Computed values

Crystal  Space group  Case  Functional  Remark  Formation energy per atom [eV/atom]  expt.
rhombohedral GST124  R3̄m, no. 166  -  GGA-PBE  doubtful: it includes the strain energy of another functional's geometry  0.02  formation enthalpy -79.14 kJ/mol, or -0.1172 eV/atom (layered tetradymite-like, 298 K, silver-saturated, extrapolated from 455-505 K, EMF of galvanic cells)
tetragonal In₂AlSrLiP₄  P4̄2m, no. 111  -  PBE+D3  -  -0.56  -
CaMgSiCO6  R3  -  DFT-LDA  -  -2.60  -
corundum-type In2O3  R-3c  -  GGA-PBE  doubtful: it includes the strain energy of another functional's geometry  -1.54  formation enthalpy -925.92 kJ/mol, or -1.9193 eV/atom (α, 298 K)
triclinic SnSi₂S₂O₄  P1, no. 1  -  GGA-PBEsol  -  -1.78  -
4H-tin disulfide  P6₃mc, no. 186  ultrathin sheet, 1 layer  PBE+D3  doubtful: it includes the strain energy of another functional's geometry  -0.41  -
rhombohedral BiSbSe₃  R3m, no. 160  -  PBE+D3(BJ)  -  -0.33  -
trigonal InSc₂Y₃N₆  P3m1, no. 156  -  GGA-PBEsol  doubtful: it includes the strain energy of another functional's geometry  -1.80  -
orthorhombic ordered Mg₀.₅CdZn₀.₅SO  Amm2, no. 38  -  r²SCAN  doubtful: it includes the strain energy of another functional's geometry  -1.35  -
In6AlAs4Sb3  Imm2  -  PET-OMat-S (machine-learned potential)  -  -0.18  -
orthorhombic ordered Mg₀.₂₅Zn₀.₂₅Cd₀.₅O  Amm2, no. 38  -  DFT-LDA  doubtful: it includes the strain energy of another functional's geometry  -1.71  -
rhombohedral zinc silicon nitride  R3m, no. 160  -  optB88-vdW  doubtful: it includes the strain energy of another functional's geometry  -0.77  -
sulvanite-type copper tantalum sulfide  P4̄3m, no. 215  -  GGA-PBEsol  -  -0.63  -
tetragonal BiPdHf  I4mm, no. 107  -  GGA-PBE  -  -0.33  -
WC-type molybdenum mononitride  -  -  PET-OMAD-S (machine-learned potential)  -  -0.53  MoN (phase not stated): formation enthalpy -70 kJ/mol
Sn2Ge6S3Se5  Pm  -  DFT-LDA  -  -0.29  -
triclinic ordered Si₀.₇₅Ge₀.₂₅O₂  P1, no. 1  -  PBEsol+D3  doubtful: it includes the strain energy of another functional's geometry  -2.35  -
monoclinic SnTaSe₄  P2/m, no. 10  ultrathin sheet, 1 layer  optB88-vdW  -  -0.45  -
monoclinic In₃Sc₂YN₆  C2/m, no. 12  -  GGA-PBEsol  -  -0.91  -
monoclinic ordered In₀.₅Ga₀.₅Se₀.₅Te₀.₅  Cm, no. 8  -  r2SCAN+D3(BJ)  doubtful: it includes the strain energy of another functional's geometry  -0.45  -
monoclinic Ga₂Al₄As₃I₃  Cm, no. 8  -  r2SCAN+rVV10  doubtful: it includes the strain energy of another functional's geometry  -0.27  -
spinel sodium tungstate  -  -  r²SCAN  doubtful: it includes the strain energy of another functional's geometry  -2.33  formation enthalpy -370.2 kcal/mol (298 K)
tetragonal Zn₆Te₃S₂Se  P4̄m2, no. 115  -  DFT-LDA  -  -0.59  -
tetragonal Ga₃P₂As  I4̄m2, no. 119  -  PW91  doubtful: it includes the strain energy of another functional's geometry  -0.36  -
orthorhombic ordered SnS₁.₅Se₀.₅  Pmn2₁, no. 31  -  r2SCAN+D3(BJ)  doubtful: it includes the strain energy of another functional's geometry  -0.55  -
Co3Ge2SeS  R3m  -  r²SCAN  doubtful: it includes the strain energy of another functional's geometry  -0.08  -
monoclinic Nb₂Se₃  P2₁/m, no. 11  -  PET-MAD-S 1.6 (machine-learned potential)  -  -1.00  -
rhombohedral ScSbSe₂Te  R3m, no. 160  -  DFT-LDA  -  -0.83  -
orthorhombic TiAg₂KCsTe₄  Pma2, no. 28  -  PET-OMat-S+D3(BJ) (machine-learned potential)  -  -0.67  -
ScGaAl2O6  R3  -  r2SCAN+rVV10  doubtful: it includes the strain energy of another functional's geometry  -3.20  -
rhombohedral gallium oxide  R3̄, no. 148  -  SCAN  doubtful: it includes the strain energy of another functional's geometry  -2.01  Ga2O3 (C2/m): formation enthalpy -259.9 kcal/mol, or -2.254 eV/atom (298 K)
GaAl2PSb2  P3m1  -  DFT-LDA  doubtful: it includes the strain energy of another functional's geometry  -0.21  -